{"compound": "Ga₃AlN₄", "space_group": "Pm", "method": "AFQMC on the volume (with the RPA's size correction and r2SCAN's curve)", "bulk modulus K calculated with AFQMC [GPa]": 191, "V_AFQMC [A^3/atom]": 11.21}